Computed values

| Compound | Case | Method | Remark | Result |
|---|---|---|---|---|
| bare W(110) | reaction iPrOH → C3H7O* + H* (by C-H scission; iPrOH = isopropanol), 1.13 nm² cell | r2SCAN+rVV10 | - | atoms-in-molecules (AIM) charge of the reacting C atom at the transition state -0.23 e; atoms-in-molecules (AIM) charge of the reacting H atom at the transition state -0.15 e |
| gaseous silicon tetrabromide (SiBr4) | Si atom (bonded to 4 Br), isolated molecule | RPBE ΔSCF on r2SCAN+rVV10 geometries | - | Si 2p3/2 binding energy (referenced to the vacuum level, calibrated to one measured line) 109.33 eV; Si 2p3/2 BE shift from Si with 4 bonded H neighbors in SiH4 vapor 2.23 eV |
| BaZrO3 perovskite | (110) film at +2% biaxial strain, space group Ibam, pseudocubic axes a ≤ b, single domain at 0 K and fixed strain | PBEsol | not checked against measurements | through-thickness large-signal dielectric constant κ for a ±1 MV/cm field swing 52.1; electric-field-induced polarisation normal to the film plane at 1 MV/cm 4.52 μC/cm²; stored energy density U (E = 1 MV/cm, out of plane) 2.25 J/cm³ |
| SiH(NMe2)3 adsorbed on Si0.5Ge0.5(100)-(2×1), with one H on each dimer atom | coverage 0.82 per nm², intact | HSE06-D3//r2SCAN+rVV10 | not checked against measurements; one random arrangement of the alloy | E_slab+ads − E_slab − E_ads,free -0.73 eV |